Calculated properties

LDA predicts that Hf2RuNiSi2 in R-3m (under 1.5 GPa) has a cell length a of 3.912 Å, a lattice constant c of 22.33 Å, a D_calc of 9.643 g/cm3, a mean nearest-neighbour distance of 2.475 Å, a shortest Ni–neighbor distance in the first coordination shell of 2.404 Å and a distance from Ni to its farthest first-shell neighbor of 2.547 Å.

MACE-MPA-0 (machine-learned potential) predicts that La2ScAlO6 in P21/c has a bulk modulus K of 173 GPa.

MACE-MPA-0 (machine-learned potential) gives SnHgSe2 in R-3m an atomic volume of 26 Å³ per atom.

PET-OMAD-S (machine-learned potential) predicts that SnSi3C4 in P3m1 (+3% biaxial strain in the (0001) plane) has a strain energy of 28.60 meV atom⁻¹ and an average in-plane stress (σxx + σyy)/2 (tensile > 0) of 12.24 GPa.

PBEsol gives FeCoNi6 in R-3m an atomic volume of 11 Å³ per atom.

PBE predicts that Li6ZnCl8 in Fm-3m has a calculated E_gap of 4.6 eV.

rev-vdW-DF2 gives WMoSe4 in P-6m2 (+2.4% equibiaxial strain in (0001), other strain components zero) a me* of 0.75 m0.

GW (G₀W₀@PBE) predicts that MgScSe2I in I-4m2 (sheared by +2.25% between the [001] and [100] axes) has a calculated E_gap of 3.2 eV.